Compound & Symmetry & Functional & Result \\
\hline
Bi4Ti3Ca & Fmmm, no. 69 & r²SCAN & elastic constant C11 128 GPa; elastic constant C12 31.9 GPa; elastic constant C13 29.4 GPa; elastic constant C22 124 GPa; elastic constant C23 39.4 GPa; elastic constant C33 101 GPa \\
C10H6N2S2 & C2/c, no. 15 & r2SCAN+rVV10 & elastic constant C44 3.3 GPa; elastic constant C55 11.3 GPa; elastic constant C66 6.7 GPa; elastic constant C15 -8.2 GPa; elastic constant C25 1.3 GPa; elastic constant C35 -4.1 GPa \\
CoCuBaF6 & C2, no. 5 & r2SCAN+U & elastic constant C46 -10.4 GPa \\
Zr(AsO4)F & C2/m & r²SCAN & elastic constant C46 -3.0 GPa \\
Ni2LaGeN & Cmcm, no. 63 & r²SCAN & elastic constant C11 229 GPa; elastic constant C12 102 GPa; elastic constant C13 133 GPa; elastic constant C22 246 GPa; elastic constant C23 67.0 GPa; elastic constant C33 259 GPa \\
ScBa2Cl7 & P21, no. 4 & r2SCAN+rVV10 & elastic constant C11 49.9 GPa; elastic constant C12 21.0 GPa; elastic constant C13 19.3 GPa; elastic constant C22 53.1 GPa; elastic constant C23 22.4 GPa; elastic constant C33 35.8 GPa \\
C11H9ClCuN9 & P21/m, no. 11 & r2SCAN+rVV10 & elastic constant C11 24.2 GPa; elastic constant C12 12.9 GPa; elastic constant C13 13.5 GPa; elastic constant C22 35.9 GPa; elastic constant C23 20.2 GPa; elastic constant C33 19.7 GPa \\
AlAgSiSe4 & I-4, no. 82 & r2SCAN+rVV10 & elastic constant C16 -1.1 GPa \\